First-principles data

SevenNet-l3i5 (machine-learned potential) run on ordered Ge₀.₂Si₀.₈C in R3m, No. 160 finished: volume per atom = 10.9 Å^3/atom
DFT-LDA run on ordered Hf₀.₅Zr₀.₅O₂ in Cmmm, No. 65, pressurized to 12 GPa finished: volume per atom = 11.6 Å^3/atom